Simulation summary

GGA-PBEsol run on CdSiSeTe2, freestanding sheet, uniaxial strain of +0.5% in the sheet plane, transverse to the shortest primitive vector (remark: doubtful) finished: WF = 4.75 eV
revPBE run on HfSeTe, sheet (remark: doubtful) finished: WF = 4.51 eV